Hf2S4Se2Ti [P3m1, no. 156], using the Hf2SnS4Se2 cell parameters / SevenNet-l3i5+D3(BJ) (machine-learned potential) / softest optical mode frequency at q = 0 (negative if unstable): 17.98 cm⁻¹
ScNi2P2 [I4/mmm] / optPBE-vdW / softest optical mode frequency at q = 0 (negative if unstable): 127.1 cm⁻¹